{"formula": "a shorted capacitor of polar (Pca21) Hf0.5Zr0.5O2 (001) between O-ended RuO2(100) electrodes", "case": "8 cation planes thick, ordered alloy, rutile RuO2 strained to fit the film, abrupt single-domain model, polarization counted from cubic fluorite, with 1/2 N added for each outermost cation at its top interface, at the bottom electrode", "xc": "RPBE on r²SCAN+rVV10 geometries", "remark": "the same calculation in r2SCAN+rVV10 missed its lab check; sensitive to spin; includes any change in the interface's bonding", "change in the electron barrier on polarization switching (pointing away from the electrode minus toward it) [eV]": 1.50}
{"formula": "ferroelectric o-phase (Pca21) Hf0.5Zr0.5O2 (001) layer between two grounded Mo (110) contacts", "case": "8 cation planes thick, ordered alloy, bcc Mo strained to fit the film, abrupt single-domain model, polarization counted from cubic fluorite, with 1/2 O added and 1/2 H added for each outermost cation at its top interface, at the bottom electrode", "xc": "LDA on r²SCAN+rVV10 geometries", "remark": "the same calculation in r2SCAN+rVV10 missed its lab check; includes any change in the interface's bonding", "change in the electron barrier on polarization switching (pointing away from the electrode minus toward it) [eV]": 0.07}
{"formula": "a shorted capacitor of polar (Pca21) Hf0.5Zr0.5O2 (001) between Si-ended CoSi2(001) electrodes", "case": "8 cation planes thick, ordered alloy, fluorite-type CoSi2 strained to fit the film, abrupt single-domain model, polarization counted from cubic fluorite, with 1/2 F added for each outermost cation at its top interface, at the top electrode", "xc": "PBEsol on r²SCAN+rVV10 geometries", "remark": "the same calculation in r2SCAN+rVV10 missed its lab check; the electrode is strained by up to 5.1%; an electrode reconstructed; includes any change in the interface's bonding", "change in the electron barrier on polarization switching (pointing away from the electrode minus toward it) [eV]": 0.00}
{"formula": "wurtzite Al0.75Y0.25N(0001) capacitor with short-circuited W(110) electrodes", "case": "8 ML (cation planes), zigzag-chain ordering of the minority cation, bcc W coherently strained to the film, one domain", "xc": "LDA on r²SCAN+rVV10 geometries", "remark": "the same calculation in r2SCAN+rVV10 missed its lab check; the electrode is strained by up to 5.4%; an interface reacted; includes any change in the interface's bonding", "change in the electron barrier on polarization switching (pointing away from the electrode minus toward it) [eV]": -0.77}
{"formula": "ferroelectric o-phase (Pca21) Hf0.5Zr0.5O2 (001) layer between two grounded W (110) contacts", "case": "monodomain ferroelectric 10 cation layers thick, bcc W strained to be commensurate with it, ordered cation sublattice, sharp interfaces, zero of polarization at cubic fluorite", "xc": "TASK on r²SCAN+rVV10 geometries", "remark": "the same calculation in r2SCAN+rVV10 missed its lab check; includes any change in the interface's bonding", "change in the electron barrier on polarization switching (pointing away from the electrode minus toward it) [eV]": -0.53}
{"formula": "wurtzite Al0.67Sc0.33N(0001) capacitor with short-circuited Pt(111) electrodes", "case": "8 cation planes thick, ordered alloy with zigzag chains of the rarer cation, fcc Pt strained to fit the film, single domain, with In in place of all the outermost cations at its top interface, at the top electrode", "xc": "RPBE on r²SCAN+rVV10 geometries", "remark": "the same calculation in r2SCAN+rVV10 missed its lab check; a band edge is near the Fermi level in r2SCAN+rVV10, so carriers may spill into the film; an interface reacted; includes any change in the interface's bonding", "change in the electron barrier on polarization switching (pointing away from the electrode minus toward it) [eV]": -0.78}
{"formula": "wurtzite AlN(0001) capacitor with short-circuited Ag(001) electrodes", "case": "8-cation-layer film, fcc Ag electrodes strained to the film's lattice, monodomain, sharp interfaces", "xc": "r²SCAN+rVV10", "remark": "this method missed its lab check; the electrode is strained by up to 7.0%; an electrode reconstructed; includes any change in the interface's bonding", "change in the electron barrier on polarization switching (pointing away from the electrode minus toward it) [eV]": 1.50, "effective screening length [Å]": 0.052}
{"formula": "a shorted capacitor of wurtzite ZnO (0001) between W(110) electrodes", "case": "8 cation planes thick, bcc W strained to fit the film, single domain", "xc": "PBEsol on r²SCAN+rVV10 geometries", "remark": "the same calculation in r2SCAN+rVV10 missed its lab check; an interface reacted; sensitive to the k-mesh; a band edge is near the Fermi level in r2SCAN+rVV10, so carriers may spill into the film; includes any change in the interface's bonding", "change in the electron barrier on polarization switching (pointing away from the electrode minus toward it) [eV]": -0.17}
{"formula": "a shorted capacitor of polar (Pca21) ZrO2 (001) between Ti-ended TiN(111) electrodes", "case": "8 cation planes thick, rock-salt TiN strained to fit the film, abrupt single-domain model, polarization counted from cubic fluorite, with 1/2 O removed and 1/2 N added for each outermost cation at its top interface, at the bottom electrode", "xc": "spin-polarized r²SCAN+rVV10 on geometries relaxed without spin", "remark": "the same calculation in r2SCAN+rVV10 missed its lab check; a band edge is near the Fermi level in r2SCAN+rVV10, so carriers may spill into the film; electrons in the film probably pin an interface's barrier; includes any change in the interface's bonding", "change in the electron barrier on polarization switching (pointing away from the electrode minus toward it) [eV]": 0.58}
{"formula": "ferroelectric o-phase (Pca21) ZrO2 (001) layer between two grounded W (110) contacts", "case": "8 cation planes thick, bcc W strained to fit the film, abrupt single-domain model, polarization counted from cubic fluorite, with 1/2 O removed and 1/2 F added for each outermost cation at its top interface, at the top electrode", "xc": "PBEsol with a finer k-mesh on r²SCAN+rVV10 geometries", "remark": "the same calculation in r2SCAN+rVV10 missed its lab check; includes any change in the interface's bonding", "change in the electron barrier on polarization switching (pointing away from the electrode minus toward it) [eV]": -0.11}
{"formula": "a shorted capacitor of polar (Pca21) HfO2 (001) between N-ended TaN(111) electrodes", "case": "8 cation planes thick, rock-salt TaN strained to fit the film, abrupt single-domain model, polarization counted from cubic fluorite", "xc": "TASK on r²SCAN+rVV10 geometries", "remark": "the same calculation in r2SCAN+rVV10 missed its lab check; an electrode reconstructed; includes any change in the interface's bonding", "change in the electron barrier on polarization switching (pointing away from the electrode minus toward it) [eV]": -2.22}
{"formula": "wurtzite-phase ZnO (0001) layer between two grounded N-terminated ZrN (111) contacts", "case": "thickness 8 cation planes, B1-ZrN strained in plane to the ferroelectric, atomically sharp interfaces, monodomain", "xc": "PBEsol with a finer k-mesh on r²SCAN+rVV10 geometries", "remark": "the same calculation in r2SCAN+rVV10 missed its lab check; carriers spilled into the film in r2SCAN+rVV10, so barriers and fields reflect a pinned band edge, not the interface; includes any change in the interface's bonding", "change in the electron barrier on polarization switching (pointing away from the electrode minus toward it) [eV]": 1.13}
{"formula": "a shorted capacitor of polar (Pca21) HfO2 (001) between Ti-ended TiN(111) electrodes", "case": "8 cation planes thick, rock-salt TiN strained to fit the film, abrupt single-domain model, polarization counted from cubic fluorite, with 1/2 O added for each outermost cation at its top interface, at the top electrode", "xc": "TASK on r²SCAN+rVV10 geometries", "remark": "the same calculation in r2SCAN+rVV10 missed its lab check; includes any change in the interface's bonding", "change in the electron barrier on polarization switching (pointing away from the electrode minus toward it) [eV]": 0.20}
{"formula": "ferroelectric o-phase (Pca21) HfO2 (111) layer between two grounded Ru (0001) contacts", "case": "6 cation planes thick, hcp Ru strained to fit the film, abrupt single-domain model, polarization counted from cubic fluorite, with 1/2 F added for each outermost cation at its top interface, at the bottom electrode", "xc": "LDA on r²SCAN+rVV10 geometries", "remark": "the same calculation in r2SCAN+rVV10 missed its lab check; includes any change in the interface's bonding", "change in the electron barrier on polarization switching (pointing away from the electrode minus toward it) [eV]": -0.16}
{"formula": "capacitor stack at 0 V (film: wurtzite Al0.67Sc0.33N (0001), both electrodes: Ru (0001))", "case": "8 cation planes thick, ordered alloy with zigzag chains of the rarer cation, hcp Ru strained to fit the film, abrupt single-domain model, with 1 N added for each outermost cation at its top interface, at the bottom electrode", "xc": "RPBE on r²SCAN+rVV10 geometries", "remark": "the same calculation in r2SCAN+rVV10 missed its lab check; includes any change in the interface's bonding", "change in the electron barrier on polarization switching (pointing away from the electrode minus toward it) [eV]": -0.05}
{"formula": "ferroelectric o-phase (Pca21) HfO2 (001) layer between two grounded Cr (110) contacts", "case": "body-centred cubic Cr strained onto a film of 8 cation planes, atomically abrupt contacts, single-domain state, zero of polarisation at cubic fluorite", "xc": "r²SCAN+rVV10", "remark": "this method missed its lab check; the electrode is strained by up to 5.4%; sensitive to spin; includes any change in the interface's bonding", "change in the electron barrier on polarization switching (pointing away from the electrode minus toward it) [eV]": -0.14, "effective screening length [Å]": -0.011}
{"formula": "wurtzite AlN(0001) capacitor with short-circuited Pt(111) electrodes", "case": "8 cation planes thick, fcc Pt strained to fit the film, abrupt single-domain model, with 1/3 N added for each outermost cation at its top interface, at the top electrode", "xc": "TASK on r²SCAN+rVV10 geometries", "remark": "the same calculation in r2SCAN+rVV10 missed its lab check; an electrode reconstructed; includes any change in the interface's bonding", "change in the electron barrier on polarization switching (pointing away from the electrode minus toward it) [eV]": -0.45}
{"formula": "wurtzite Al0.67Sc0.33N(0001) capacitor with short-circuited Mo(110) electrodes", "case": "8 cation planes thick, ordered alloy with zigzag chains of the rarer cation, bcc Mo strained to fit the film, abrupt single-domain model, with 1 N removed and 1 O added for each outermost cation at its top interface, at the bottom electrode", "xc": "RPBE on r²SCAN+rVV10 geometries", "remark": "the same calculation in r2SCAN+rVV10 missed its lab check; includes any change in the interface's bonding", "change in the electron barrier on polarization switching (pointing away from the electrode minus toward it) [eV]": -0.57}
{"formula": "slab of hexagonal wurtzite Al0.86B0.14N(0001) in contact on both sides with the W-terminated surface of short-circuited WN(0001) electrodes", "case": "t = 8 cation planes, ordered alloy with the scarcer cation in zigzag chains, WN (NiAs structure) with in-plane lattice set to the film's, uniformly polarized", "xc": "PBEsol on r²SCAN+rVV10 geometries", "remark": "the same calculation in r2SCAN+rVV10 missed its lab check; the electrode is strained by up to 5.5%; an interface reacted; includes any change in the interface's bonding", "change in the electron barrier on polarization switching (pointing away from the electrode minus toward it) [eV]": -0.28}
{"formula": "wurtzite-phase AlN (0001) layer between two grounded Ti-terminated TiN (111) contacts", "case": "8 cation planes thick, rock-salt TiN strained to fit the film, abrupt single-domain model, with 2/3 N added for each outermost cation at its top interface, at the bottom electrode", "xc": "LDA on r²SCAN+rVV10 geometries", "remark": "the same calculation in r2SCAN+rVV10 missed its lab check; an electrode reconstructed; includes any change in the interface's bonding", "change in the electron barrier on polarization switching (pointing away from the electrode minus toward it) [eV]": -0.27}
{"formula": "wurtzite ZnO(0001) capacitor with short-circuited Ag(111) electrodes", "case": "8-cation-layer film, fcc Ag electrodes strained to the film's lattice, monodomain, sharp interfaces", "xc": "RPBE on r²SCAN+rVV10 geometries", "remark": "the same calculation in r2SCAN+rVV10 missed its lab check; sensitive to the k-mesh; a band edge is near the Fermi level in r2SCAN+rVV10, so carriers may spill into the film; includes any change in the interface's bonding", "change in the electron barrier on polarization switching (pointing away from the electrode minus toward it) [eV]": 0.31}
{"formula": "short-circuited Cu(001)/Hf0.5Zr0.5O2(001)/Cu(001) capacitor with the film in the ferroelectric Pca2_1 phase", "case": "idealized single-domain stack with sharp interfaces, ordered alloy film of 8 cation planes, its in-plane lattice imposed on cubic close-packed Cu, polarization taken as the change from cubic fluorite", "xc": "PBEsol with a finer k-mesh on r²SCAN+rVV10 geometries", "remark": "the same calculation in r2SCAN+rVV10 missed its lab check; includes any change in the interface's bonding", "change in the electron barrier on polarization switching (pointing away from the electrode minus toward it) [eV]": -0.35}
{"formula": "capacitor stack at 0 V (film: wurtzite Zn0.67Mg0.33O (0001), both electrodes: Hf (0001))", "case": "8-cation-layer film, minority cations ordered in zigzag chains, hcp-Hf electrodes strained to the film lattice, monodomain", "xc": "r²SCAN+rVV10", "remark": "this method missed its lab check; an interface reacted; a band edge is near the Fermi level in r2SCAN+rVV10, so carriers may spill into the film; includes any change in the interface's bonding", "change in the electron barrier on polarization switching (pointing away from the electrode minus toward it) [eV]": -0.21, "effective screening length [Å]": -0.011}
{"formula": "ferroelectric o-phase (Pca21) ZrO2 (001) layer between two grounded Ti (0001) contacts", "case": "8-cation-layer monodomain film, sharp interfaces, hcp Ti electrodes strained to the film lattice, P referenced to cubic fluorite", "xc": "r²SCAN+rVV10", "remark": "this method missed its lab check; includes any change in the interface's bonding", "change in the electron barrier on polarization switching (pointing away from the electrode minus toward it) [eV]": 0.33, "effective screening length [Å]": 0.029}
{"formula": "short-circuited TiN(111)/Hf0.5Zr0.5O2(001)/TiN(111) capacitor with a polar Pca2_1 film and Ti-terminated electrodes", "case": "8 cation planes thick, ordered alloy, at -1% biaxial strain, rock-salt TiN strained to fit the film, abrupt single-domain model, polarization counted from cubic fluorite", "xc": "TASK on r²SCAN+rVV10 geometries", "remark": "the same calculation in r2SCAN+rVV10 missed its lab check; includes any change in the interface's bonding", "change in the electron barrier on polarization switching (pointing away from the electrode minus toward it) [eV]": 0.02}
{"formula": "a shorted capacitor of wurtzite Ga0.67Sc0.33N (0001) between Ta(110) electrodes", "case": "8 cation planes thick, ordered alloy with zigzag chains of the rarer cation, bcc Ta strained to fit the film, single domain", "xc": "r²SCAN+rVV10", "remark": "this method missed its lab check; the electrode is strained by up to 6.4%; an interface reacted; rough, as the potential in the film isn't linear; includes any change in the interface's bonding", "change in the electron barrier on polarization switching (pointing away from the electrode minus toward it) [eV]": 0.11, "effective screening length [Å]": 0.004}
{"formula": "a shorted capacitor of tetragonal (P4mm) PbZr0.5Ti0.5O3 (001) between Ru(0001) electrodes", "case": "11 cation planes thick, ending in (Zr,Ti)O2, ordered alloy, hcp Ru strained to fit the film, abrupt single-domain model", "xc": "RPBE on r²SCAN+rVV10 geometries", "remark": "the same calculation in r2SCAN+rVV10 missed its lab check; includes any change in the interface's bonding", "change in the electron barrier on polarization switching (pointing away from the electrode minus toward it) [eV]": 0.27}
{"formula": "wurtzite Al0.86B0.14N(0001) capacitor with short-circuited Rh(111) electrodes", "case": "8 cation layers thick, ordered alloy with minority cations in zigzag chains, fcc Rh strained to match the film, abrupt interfaces, single domain", "xc": "PBEsol on r²SCAN+rVV10 geometries", "remark": "the same calculation in r2SCAN+rVV10 missed its lab check; includes any change in the interface's bonding", "change in the electron barrier on polarization switching (pointing away from the electrode minus toward it) [eV]": 0.80}
{"formula": "shorted MIM structure with TiN(001) plates and a (001)-oriented P4mm PbZr0.5Ti0.5O3 insulator", "case": "17 cation planes thick, ending in PbO, ordered alloy, rock-salt TiN strained to fit the film, abrupt single-domain model", "xc": "spin-polarized r²SCAN+rVV10 on geometries relaxed without spin", "remark": "the same calculation in r2SCAN+rVV10 missed its lab check; the electrode is strained by up to 5.5%; sensitive to spin; a band edge is near the Fermi level in r2SCAN+rVV10, so carriers may spill into the film; electrons in the film probably pin an interface's barrier; includes any change in the interface's bonding", "change in the electron barrier on polarization switching (pointing away from the electrode minus toward it) [eV]": -0.45}
{"formula": "ferroelectric o-phase (Pca21) HfO2 (001) layer between two grounded Mo (110) contacts", "case": "8 cation planes thick, bcc Mo strained to fit the film, abrupt single-domain model, polarization counted from cubic fluorite, with 1/2 O removed and 1/2 N added for each outermost cation at its top interface, at the bottom electrode", "xc": "TASK on r²SCAN+rVV10 geometries", "remark": "the same calculation in r2SCAN+rVV10 missed its lab check; includes any change in the interface's bonding", "change in the electron barrier on polarization switching (pointing away from the electrode minus toward it) [eV]": -0.59}
{"formula": "w-AlN(0001) parallel-plate capacitor (HfN(110) plates, shorted, V = 0)", "case": "thickness 8 cation planes, B1-HfN strained in plane to the ferroelectric, atomically sharp interfaces, monodomain", "xc": "TASK on r²SCAN+rVV10 geometries", "remark": "the same calculation in r2SCAN+rVV10 missed its lab check; includes any change in the interface's bonding", "change in the electron barrier on polarization switching (pointing away from the electrode minus toward it) [eV]": 1.25}
{"formula": "wurtzite-phase Al0.67Sc0.33N (0001) layer between two grounded Ti-terminated TiN (111) contacts", "case": "8 cation planes thick, ordered alloy with zigzag chains of the rarer cation, rock-salt TiN strained to fit the film, abrupt single-domain model, with 1/3 N removed and 1/3 O added for each outermost cation at its top interface, at the bottom electrode", "xc": "r²SCAN+rVV10", "remark": "this method missed its lab check; the electrode is strained by up to 5.6%; includes any change in the interface's bonding", "change in the electron barrier on polarization switching (pointing away from the electrode minus toward it) [eV]": -1.17, "effective screening length [Å]": -0.046}